{"formula": "low-density a-InGaZnO4 (ρ = 4.75 g/cm³)", "case": "O atom (bonded to 1 In, 1 Ga and 1 Zn; 3.52 Å from the defect) at interstitial H (charge +1; as a hydroxyl; nearest metals Ga at 2.5 Å, Ga at 2.5 Å, Zn at 2.6 Å, In at 2.9 Å and In at 3.2 Å)", "xc": "HSE06 on r2SCAN geometries", "remark": "such values missed their lab check; a learned potential made the glass; the structure isn't a minimum in HSE06", "¹⁷O quadrupolar coupling constant C_Q [MHz]": 5.56}